Computed values

[RPBE//r²SCAN+rVV10] fluorinated monoclinic ZrO2(-111), with 18.0 F per nm², reaction Zr(NMe2)4* → Zr vacancy + Zr(NMe2)4(g) at a top Zr atom (originally bonded to already come out onto the surface, 6.4 Å from its site, and has 6 F), in a rebuilt form of the surface, 1.33 nm² cell (remark: not checked against measurements; a state may be metastable; includes a rearrangement of the surface; the surface has many rebuilt forms, and lower ones may exist; the surface is metastable, as it has a lower form): desorption energy of the volatile etch product = -0.79 eV
[rev-vdW-DF2//r²SCAN+rVV10] fluorinated bixbyite Y2O3(111), with 3.1 F per nm², reaction Y* + 3 F* → Y vacancy + YF3(g) at a top Y atom (originally bonded to 3 O and 3 F), 1.94 nm² cell (remark: not checked against measurements): desorption energy of the volatile etch product = 7.87 eV